Calculated properties

At the r²SCAN on r²SCAN+rVV10 geometries level, a freestanding anatase (I41/amd) TiO2 (100) slab with 8 cation layers (both in-plane lattice parameters strained by +2%, bare faces) (remark: not checked against measurements; these methods wrongly put other TiO2 phases below rutile) shows an energy relative to the bulk rutile (P42/mnm) phase without strain of 215.3 meV per cation and an energy of the equally strained crystal that it was cut from relative to the bulk rutile (P42/mnm) phase without strain of -24.3 meV per cation. At the r²SCAN level, the nearest metal to an H on metal at interstitial H (charge -1) in amorphous InGaZnO4 (cooled at 3 K/ps) (remark: such values missed their lab check; a learned potential made the glass; most sites include a lasting rearrangement of the glass; most sites probably have a lower form) shows a ⁶⁷Zn QCC magnitude (C_Q), avg. of 15 sites where the metal is Zn of 19.2 MHz, a smallest absolute ⁶⁷Zn NQCC (C_Q) of 15 sites with Zn in that position of 5.9 MHz, a highest absolute value of C_Q(⁶⁷Zn) across 15 Zn-occupied sites of 36.1 MHz, a 1σ scatter of absolute ⁶⁷Zn C_Q values over 15 sites occupied by Zn of 9.8 MHz, a size of the quadrupole coupling C_Q of ⁶⁷Zn (mean over the 10 sites where it's bonded to 3 O and 1 H) of 19.8 MHz and a size of the quadrupole coupling C_Q of ⁶⁷Zn (mean over the 5 sites where it's bonded to 4 O and 1 H) of 18.0 MHz.